With Ziman's formula (on r2SCAN's electron-phonon coupling, with PBEsol's spin-orbit correction), we obtain for rutile-type osmium dioxide (spin-orbit: if heavy) a (1/ρ)(dρ/dT) of the phonon-limited resistivity at 300 K in r2SCAN with any SOC correction of 0.544 % per K.
With Ziman's formula (on r2SCAN's electron-phonon coupling, with PBEsol's spin-orbit correction), we obtain for tetragonal intermetallic Mg4PdPt (I422) (spin-orbit: if heavy) a (1/ρ)(dρ/dT) of the phonon-limited resistivity at 300 K in r2SCAN with any SOC correction of 0.368 % per K.
Calculations on monoclinic intermetallic W2RhPt3 (C2) with Ziman's formula (on r2SCAN's electron-phonon coupling, with PBEsol's spin-orbit correction) yield a (1/ρ)(dρ/dT) of the phonon-limited resistivity at 300 K in r2SCAN with any SOC correction of 0.358 % per K.
With Ziman's formula (on r2SCAN's electron-phonon coupling, with PBEsol's spin-orbit correction), we obtain for titanium tin carbide MAX phase (spin-orbit: if heavy) a (1/ρ)(dρ/dT) of the phonon-limited resistivity at 300 K in r2SCAN with any SOC correction of 0.419 % per K.
Calculations on tetragonal scandium thallium oxide (Sc5Tl2O2) (P4/mmm) with Ziman's formula (on r2SCAN's electron-phonon coupling, with PBEsol's spin-orbit correction) yield a (1/ρ)(dρ/dT) of the phonon-limited resistivity at 300 K in r2SCAN with any SOC correction of 0.401 % per K.
With Ziman's formula (on r2SCAN's electron-phonon coupling, with PBEsol's spin-orbit correction), we obtain for tetragonal bismuth thorium telluride (BiThTe) (P4/nmm) (spin-orbit: if heavy) a (1/ρ)(dρ/dT) of the phonon-limited resistivity at 300 K in r2SCAN with any SOC correction of 0.341 % per K.